Calculated properties

When the Mg-Ag-In compound Mg6AgIn5 (Cmmm, No. 65) is calculated with r2SCAN, the interband imaginary permittivity ε″ at 0.5 eV is 83, the interband imaginary permittivity ε″ at 0.75 eV is 34, the interband imaginary permittivity ε″ at 1 eV is 16, the interband imaginary permittivity ε″ at 1.25 eV is 28, the interband imaginary permittivity ε″ at 1.5 eV is 29 and the interband imaginary permittivity ε″ at 2 eV is 27.
When Ca4MgB3N6 (Im-3m, No. 229) is calculated with r2SCAN, the interband imaginary permittivity ε″ at 3 eV is 0.65 and the interband imaginary permittivity ε″ at 5 eV is 6.4.
We ran r2SCAN on the Ta-Nb-Al compound Ta3Nb2Al (Cmmm, No. 65) and found that its interband imaginary permittivity ε″ at 3 eV is 15 and its interband imaginary permittivity ε″ at 5 eV is 14.
When Zr4GaGe (zirconium gallium germanide) (P4/mcc, No. 124) is calculated with r2SCAN, the interband imaginary permittivity ε″ at 3 eV is 12 and the interband imaginary permittivity ε″ at 5 eV is 9.2.